Calculated properties

1. cubic Ga2 Ir1 Li1 [Fm-3m]: r²SCAN + SOC (remark: not checked against measurements) ballistic conductance per unit area across the (001) plane 0.859 ×10¹⁵ S/m², ballistic conductance per unit area across the (110) plane 0.857 ×10¹⁵ S/m², ballistic conductance per unit area across the (111) plane 0.869 ×10¹⁵ S/m², ballistic conductance per area, mean over all planes 0.863 ×10¹⁵ S/m²
2. monoclinic HfO2 [P21/c], Sr_Hf–N_O complex, charge +3, at a 3-fold site of O, C1 symmetry: PBEsol at r²SCAN's lattice average distance between the defect N atom and 2 neighboring O atoms 1.273 angstrom
3. the aqueous cleavage of the Si-N bond of Si(OH)3-NHBH2 (a cluster model of SiBN) by F⁻, 3 further explicit waters, etchant at 1 mol/L, associative path: r²SCAN-D4/SMD//B3LYP-D4 (remark: this method missed its lab check; the change with temperature is unreliable; ωB97M-V's Si-N barriers are far below those from measured etch rates) log10 of the per-bond transition state theory rate in s⁻¹ at 80 °C in 1 M etchant -1.3
4. perovskite SrHfO3 with 1 Sr vacancy and 1 O vacancy in 8 formula units, lowest arrangement found, stress-free, space group Pm, pseudocubic axes a ≤ b ≤ c: DFT-PBEsol (remark: the same calculation in r2SCAN+rVV10 missed its lab check) soft TO mode frequency for E ∥ a 224 cm^-1, soft-mode frequency along the b axis 238 cm^-1, polar soft-mode frequency ω_SM along c 200 cm^-1, soft-mode dielectric strength normalised to the sum over all polar phonons (E ∥ a) 0.13, Δε_soft/ε_ion along b 0.13, fraction of the c-axis ionic permittivity due to the soft mode 0.14
5. hexagonal La2O3, N_O–Ge_La complex, charge +2, at a 4-fold site of O, C1 symmetry, local vibrational mode: the 3rd highest of 3 found about its light atoms: PBEsol at r²SCAN's lattice (remark: its lab check passed, but had no case like this; further local modes may be missing) harmonic vibrational frequency 619 cm^-1
6. fcc Cu(111) / Nb-terminated A15 Nb3Al(001) junction, listed from the bottom up, matched at 15:3 surface cells, strained by up to 1.7%, each crystal's close-packed rows turned from the last one's by 16°: PBEsol + Landauer transport (remark: the same calculation in r2SCAN missed its lab check on sharp joins of pure metals; an idealized interface; may not be converged) specific resistance 1.27 fΩ m², average electron reflection coefficient, incident from the bottom Cu 61.1 %, average reflection probability of electrons arriving from the overlying Nb3Al 49.5 %, area-normalised Landauer conductance, G/A 0.4339 ×10¹⁵ S/m²
7. the reactant complex of the gas-phase protolysis SnCl4 + N2H4 → Sn(NH2NH)Cl3 + HCl, singlet: ωB97X-D3(BJ) r(Sn–Cl) of the scissile bond 2.33 angstrom, bond order (Mayer) of the Sn–Cl bond broken on going from reactants to products 0.93, r(H–N) of the scissile bond 1.02 angstrom, bond order (Mayer) of the H–N bond broken on going from reactants to products 0.98, r_Sn–N (bond formed during the reaction) 2.30 angstrom, Mayer bond order for the tin–nitrogen bond established in the course of the reaction 0.55
8. amorphous SiO2 surface with an OH density of 4.1 nm⁻², reaction O-H* + MoO2Cl2 → O-MoO2Cl* + HCl at a full inhibitor layer of (3-aminopropyl)triethoxysilane (bound by APTES + H* → SiC7H18NO2* + C2H6O; 1.4 per nm²), less one molecule per cell,, 1.45 nm² cell, gas at 10 Pa: transition-state theory on ωB97M-V//r²SCAN+rVV10 (remark: not checked against measurements; one patch of a glass that a learned potential made; the slab has a lower form; with estimated vibrations) Arrhenius activation energy E_a with the adsorbed state as initial state, T = 400 °C 1.29 eV, lg(k/s⁻¹) for the reaction starting from the adsorbed state, 400 °C 3.6, log k_b (base 10, backward reaction, s⁻¹) at 400 °C 8.0, log10 of the reactive sticking coefficient at 400 °C -5.2
9. gas-phase reaction BCl2(NH2) → BCl(NH2) + Cl: r²SCAN-D4//PBE0-D3(BJ) (remark: not checked against measurements) bond strength as the dissociation enthalpy at T = 298 K 490.5 kJ/mol
10. bare Ru(0001), surface Ru atom (bonded to 9 Ru, and to Si of the adsorbate; level with the adsorbate-free surface's top heavy atom; one of 3 alike) beside the adsorbed product of the step SiH2Cl* → SiH2* + Cl* (earlier: SiH2Cl2 dissociates at its bond to Cl), coverage 0.99 per nm²: r²SCAN on r²SCAN+rVV10 geometries (remark: two H had left the Si atom beforehand, which the equation doesn't show; the product may have lower forms) Ru Bader charge (ground state) -0.25 e, QTAIM charge of Ru in the presence of the core hole, including the hole's charge -0.50 e, spread of the Ru 3d5/2 initial-state shifts across like atoms (highest minus lowest) 0.08 eV
11. amorphous Ta2O5 surface with an OH density of 4.7 nm⁻², reaction HfCp2Cl2 → HfC10H10Cl* + Cl* (HfCp2Cl2 = dichlorobis(cyclopentadienyl)hafnium), 1.27 nm² cell: rev-vdW-DF2//r²SCAN+rVV10 (remark: r2SCAN+rVV10 missed its lab check on barriers; one patch of a glass that a learned potential made; the slab has a lower form) activation barrier from the adsorbed state 0.73 eV, TS energy relative to separated reactants -0.55 eV
12. Er-doped tetragonal (P42/nmc) HfO2 with Er on 6.25% of cation sites and compensating vacancies on 1.56% of O sites, clamped to the polar phase's (001) plane at -2% biaxial strain, in its own lowest orientation, one quasi-random Hf30Er2O63 cell: DFT-PBEsol (remark: the same calculation in r2SCAN+rVV10 missed its lab check) mean static dielectric constant at fixed strain 41.1, static κ normal to the film at fixed strain, in-plane fourfold axis 51.5, smallest principal value of ε_r^S (static) 21.2, ε_2^S (static, ε_1^S ≤ ε_2^S ≤ ε_3^S, principal values) 43.5, largest principal static dielectric constant at fixed strain 58.6
13. Ca-V codoped zincblende AlN with 16.7% and 8.33% of the cations replaced, respectively, stress-free, one quasi-random Al36Ca8V4N48 cell: DFT (r2SCAN) (remark: not checked against measurements; a structure has almost no gap, so the k-mesh may be too coarse) energy above the wurtzite phase 110.2 meV per formula unit
14. F on O's site in amorphous In-Ga-Zn oxide (In:Ga:Zn = 2:3:1), charge -1, as a fluoride ion, with two electrons trapped near it, with F bonded to Ga at 1.96 Å, In at 2.25 Å: DFT (r2SCAN) (remark: a learned potential made the glass) highest harmonic LVM wavenumber of the defect in a rigid host 381 cm^-1, net Bader charge of that fluorine atom -0.82 e
15. NH2/NH-terminated β-Si3N4(0001) with 6.0 NH2 nm⁻² and 6.0 NH nm⁻², Al atom (in CH3AlCl; bonded to C and Cl, and to 3 N of the surface) of the adsorbed product of the step N-H* + AlMe2Cl → N-AlMeCl* + CH4, coverage 0.67 per nm²: PBEsol ΔSCF on r²SCAN+rVV10 geometries (remark: not checked against measurements; the product may have lower forms) Al 2p3/2 binding energy shift relative to Al bonded to 2 C and Cl in gas-phase AlMe2Cl -2.97 eV
16. zinc blende Al0.67Sc0.33N with compensating cation and N vacancies on 4.17% and 4.17% of their respective sites, stress-free, one quasi-random Al30Sc16N46 cell: r²SCAN+rVV10 (remark: not checked against measurements) energy above the wurtzite phase 130.6 meV per formula unit
17. cubic Al1 Ni1 [Pm-3m], P bound to the Al vacancy, P next to 8 Ni and 6 Al: PBEsol on rescaled r²SCAN geometries (remark: not checked against measurements; the lone vacancy reconstructs, with one Ni atom moved from its own site to a site of Al) binding energy E_b between the vacancy and the P interstitial (zero-point vibrations omitted, positive if binding is favourable) 5.25 eV, E_b(P–vacancy) for interstitial P (positive = bound, incl. r²SCAN ZPE) 5.28 eV
18. bare Co(0001) surface, reaction Hf(NMe2)4 → C8H23HfN4* + H* (by C-H scission; Hf(NMe2)4 = tetrakis(dimethylamido)hafnium) at a full inhibitor layer of acetic acid (bound by AcOH → C2H3O2* + ½ H2; 6.8 per nm²), less one molecule per cell,, 1.47 nm² cell, gas at 10 Pa: transition-state theory on r²SCAN+rVV10 (remark: not checked against measurements; a product has no bond to the surface, and might desorb; an unconfirmed saddle; assumes that the H is carried off; with estimated vibrations) log10(r_net / s⁻¹) per site at 150 °C, competing reactions neglected -14.8, log10(r_net / s⁻¹) per site at 250 °C, competing reactions neglected -13.0, log10(r_net / s⁻¹) per site at 350 °C, competing reactions neglected -11.8
19. pristine Rh(111), ordered monolayer of the thiol C12H26S (R-SH → RS* + ½ H2, R = dodecyl), 5.36 molecules per nm², 1 per cell: rev-vdW-DF2 (remark: this kind of calculation missed its lab check; such tilts were far too large) off-normal tilt of the molecular chains 1 degrees
20. supported Co_4 cluster on 1L HfS2 (1T polytype), lowest heaped or upright form: r²SCAN+rVV10 shortest intracluster Co–Co distance 2.33 angstrom, shortest bond length to surface S 2.15 angstrom, Σq_Bader over the cluster atoms 0.97 e, net Hirshfeld spin moment of the cluster 6.5 Bohr magnetons, E_adh, frozen free-cluster reference (positive = bound) 5.97 eV
21. saturated AlN(10-10) with one Al–NH2 bond per topmost Al and one N–H bond per topmost N, band of the symmetric C-H stretch of CH3 bonded to N (one mode per cell) at the reacting site after the step N-H* + Hf(NEtMe)4 → N-Hf(NEtMe)3* + HNEtMe, 0.9 nm² cell: r²SCAN+rVV10 (remark: not checked against measurements; noisy force constants; the product may have lower forms) out-of-plane IR intensity per cell 10 km/mol
22. H_i in low-density a-InGaZnO4 (ρ = 5.53 g/cm³): HISS (remark: a learned potential made the glass; not checked against measurements; some of its traps are shallow in r2SCAN, and may ionise in a larger cell) between-site standard deviation of E_OH − E_hydride (charge state -1, OH adjacent to two trapped electrons) 0.41 eV
23. amorphous Al2O3 surface with an OH density of 7.2 nm⁻², reaction [C3H4F3S]* + MoCl5 → Cl* + [C3H4F3S]MoCl4 at a full inhibitor layer of CF3C2H4SH (bound by CF3C2H4SH + OH* → C3H4SF3* + H2O; 2.7 per nm²), 1.11 nm² cell: r²SCAN+rVV10 (remark: not checked against measurements; one patch of a glass that a learned potential made; the slab has a lower form) overall reaction energy, separated reactants to separated products -0.57 eV
24. gallium–krypton neutral-atom pair in isolation, lowest electronic state found, spin-unrestricted: scalar-relativistic r²SCAN net number of unpaired spins at a separation of 0.25 Å 1, net number of unpaired spins at a separation of 0.3 Å 1, net number of unpaired spins at a separation of 0.35 Å 1, net number of unpaired spins at a separation of 0.4 Å 1, net number of unpaired spins at a separation of 0.45 Å 1, net number of unpaired spins at a separation of 0.5 Å 1